| Crystal | Symmetry | Case | Functional | Remark | Result |
|---|---|---|---|---|---|
| monoclinic yttrium gallium indium nitride YGaInN₃ | #9 | - | GGA-PBE | - | formation energy per atom -0.58 eV atom⁻¹ |
| B2 ScAg | Pm-3m | (110) surface, 4.9 Å film | GGA-PBE | - | work function 3.58 eV |
| monoclinic CuAl₇ intermetallic | #12 | neutral Cu-on-Al antisite (Cu_Al) (site 2 of 4), 32-atom simulation cell | r²SCAN | - | mean outward relaxation of the nearest neighbours around the defect -0.033 Å; maximum host-atom displacement Δr_max 0.086 Å |
| rhombohedral Sb₂Se₂Te | #160 | 2D slab, 3-layer | PBE+D3(BJ) | - | cleaving energy 0.49 J m⁻² |
| antifluorite diiridium phosphide | - | (111) surface plane, 9.7 Å thick film | rev-vdW-DF2 | - | theoretical VBM–CBM gap 0.00 eV |
| simple cubic germanium | - | - | DFT-LDA | - | density of states N(E) averaged over approximately EF ± 0.2 eV 0.450 states/eV per atom; mean carrier speed at the Fermi energy 14.54 10⁵ m/s |
| monoclinic PbSnSeS | #5 | - | rev-vdW-DF2 | doubtful: it includes the strain energy of another functional's geometry | formation energy per atom -0.56 eV atom⁻¹ |
| BN | P-6m2 | neutral B vacancy (site 1 of 2), 36-atom cell, B-rich | r²SCAN | doubtful: it includes the strain energy of another functional's geometry | energy of formation 10.41 eV |
| monoclinic niobium tungsten selenide NbWSe₄ | #12 | 2D slab, 1 ML | rev-vdW-DF2 | - | formation energy per atom -0.62 eV atom⁻¹ |
| AgAlSeTe | Cc | (010) surface, 8.8 Å film | GGA-PBE | - | ionization potential (IP) 5.38 eV |
| orthorhombic Hf₂TiCN₂ | #44 | (010) surface plane, 9.0 Å thick film | PET-OMat-S (machine-learned potential) | - | surface energy 1.21 J m⁻² |
| M'-dysprosium tantalate | - | - | GGA-PBEsol | not the ground state | magnetization M 0.83 μ_B/atom |
| hexagonal delafossite ScCuO₂ | - | (112̄0) surface plane, 4.9 Å thick film | r2SCAN+D3(BJ) | - | electron affinity 1.87 eV |
| rhombohedral indium gallium oxide In₃GaO₆ | #146 | Pb substitutional on Ga (Pb_Ga), 1 of 4 replaced | r2SCAN+D3(BJ) | - | theoretical ε(lowest unoccupied) − ε(highest occupied) 0.000 eV |
| monoclinic magnesium cadmium chloride MgCdCl₄ | #13 | 2D slab, 2-layer | GLLB-SC | - | theoretical VBM–CBM gap 6.87 eV |
| TaNb3As2Sb2 | Pmm2 | - | PET-OMat-S (machine-learned potential) | - | formation energy per atom -0.32 eV atom⁻¹ |